DFT results

hybrid DFT (HSE06) run on monoclinic hafnium oxide [#14], (In_Hf–H_i) defect complex, charge -1, spin 1/2, about C1 symmetry, nucleus: H with 1 O at 0.98 Å and 1 Hf at 2.38 Å, part of the defect, 2.38 Å from the atom with the most spin (remark: this charge is never the stable one) finished: weakest principal component of the ¹H hyperfine interaction = 4.93 MHz, middle principal ¹H HFC value by magnitude = 5.91 MHz, ¹H A-tensor principal component of greatest magnitude = 11.5 MHz
hybrid DFT (HSE06) run on hexagonal La2O3 [P-3m1], Hf on La's site next to interstitial H, charge -1, spin 1/2, about Cs symmetry, nucleus: H with 1 Hf at 2.10 Å and 4 La at 2.53 to 2.90 Å, part of the defect, 5.99 Å from the atom with the most spin (remark: a lower, rearranged state exists; the cell is far too small for this state) finished: weakest principal component of the ¹H hyperfine interaction = 3.70 MHz, middle principal ¹H HFC value by magnitude = 3.77 MHz, ¹H A-tensor principal component of greatest magnitude = 4.83 MHz
hybrid DFT (HSE06) run on GaP (gallium phosphide), (O_P–H_i) defect complex, charge +1, spin 1/2, about Cs symmetry, nucleus: H with 1 O at 0.99 Å, part of the defect, 2.19 Å from the atom with the most spin (remark: this charge is never the stable one) finished: weakest principal component of the ¹H hyperfine interaction = 29.7 MHz, middle principal ¹H HFC value by magnitude = -38.2 MHz, ¹H A-tensor principal component of greatest magnitude = -38.8 MHz
hybrid DFT (HSE06) run on HfSiO4 (hafnium silicate) [#141], (Ti_Hf–H_i) defect complex, charge 0, spin 1/2, about C1 symmetry, nucleus: H with 1 O at 0.98 Å, part of the defect, 2.42 Å from the atom with the most spin finished: weakest principal component of the ¹H hyperfine interaction = -3.55 MHz, middle principal ¹H HFC value by magnitude = -4.58 MHz, ¹H A-tensor principal component of greatest magnitude = 13.9 MHz
hybrid DFT (HSE06) run on corundum (alumina), (Hf_Al–H_i) defect complex, charge -1, spin 1/2, about C1 symmetry, nucleus: H with 1 Al at 1.69 Å and 1 Hf at 1.76 Å, part of the defect, 1.76 Å from the atom with the most spin finished: weakest principal component of the ¹H hyperfine interaction = -7.36 MHz, middle principal ¹H HFC value by magnitude = -22.8 MHz, ¹H A-tensor principal component of greatest magnitude = -33.4 MHz